MgCdCu4Si2Se8 [Pm] / hybrid DFT (HSE06) (remark: doubtful: it includes the strain energy of another functional's geometry) / mixing enthalpy with respect to Pmn21 MgCu₂SiSe₄ and Pmn21 CdCu₂SiSe₄: 0.244 meV per atom